Computed values

crystal  space group  case  method  remark  result
PuOs2Sn2  I4/mmm  -  r2SCAN  -  DOS within ~0.2 eV of EF 0.768 states/eV per atom; spin polarization P close to the Fermi level 18.10 %; maximum local spin moment 5.260 Bohr magnetons
orthorhombic CsO₂Cl  Cmcm  +1.5% biaxial strain in the (100) plane  mTASK  doubtful: the result may have an error that comes from the set-up or the analysis  electron band mass 1.26 mₑ
monoclinic PtTa₂Te₆  C2/m  -  r2SCAN+D3(BJ)  -  D_calc 9.192 g/cm³; mean NN distance 2.724 angstrom; lattice constant a 14.40 angstrom; cell parameter along the b axis 3.717 angstrom; unit cell dimension c 9.255 angstrom; β (conventional cell) 105.2 degrees
orthorhombic CFN  Pmmn  -  r2SCAN+D3(BJ)-ATM  -  enthalpy of formation -0.1 eV atom⁻¹
rhombohedral Ni₅CuSb₂  R3̄m  -  WC  -  DOS within ~0.2 eV of EF 0.584 states/eV per atom
rhombohedral NaCdF₃  R3c  +2% uniaxial strain along [11-20], other dimensions held  PBEsol  -  strong-absorption edge at α = 10 × 10⁴ cm⁻¹ 4.779 eV; optical reflectance for 589 nm light 4.393 %; real part of the complex refractive index at 589 nm 1.530; 589 nm extinction coefficient 0.000; real part of the complex refractive index at 193 nm 1.582; 193 nm extinction coefficient 0.492
Ta7Ni  I4/mmm  at 1.5 GPa  optB88-vdW  -  DOS within ~0.2 eV of EF 0.744 states/eV per atom
tetragonal MnWB  P4/mbm  -  MACE-MPA-0 (machine-learned potential)  without LO-TO splitting  maximum zone-center phonon frequency (no LO-TO splitting) 583 cm^-1
cubic TaRu₃  Pm3̄m  -  r2SCAN  -  C44 184.6 GPa; ν_VRH 0.301; aggregate compressional wave velocity VP 5.898 km/s; transverse acoustic velocity vT in polycrystalline form 3.149 km/s; Debye temperature from elastic wave velocities 429.4 K
trigonal Sn₂TeS₆  P3̄1m  -  MACE-MPA-0+D3(BJ) (machine-learned potential)  -  C44 7.98 GPa; ν_VRH 0.276
cubic Na₃Zn  Fm3̄m  -  PBEsol  without LO-TO splitting  maximum zone-center phonon frequency (no LO-TO splitting) 146 cm^-1
trigonal Mn₆O  P3̄1m  -  PET-OMat-S (machine-learned potential)  doubtful: it relaxed to a cell whose proportions differ from the given one's by over 8%  C44 29.92 GPa; ν_VRH 0.256; aggregate compressional wave velocity VP 4.568 km/s; transverse acoustic velocity vT in polycrystalline form 2.614 km/s; Debye temperature from elastic wave velocities 336.2 K
Ag5In2  Cccm  -  HSE06  -  calculated Eg 0.0 eV
tetragonal MnPt₉Au₂  P4/mmm  +0.75% biaxial strain in the (100) plane  PBEsol  -  total magnetic moment per atom 0.4 μB per atom
rhombohedral Pb₂CaB₆O₁₂  R3̄  -  revM11  -  calculated direct band gap 10.89 eV
monoclinic Pb₂WTiO₆  C2/m  -  HSE06  -  volume per atom 12 Å³/atom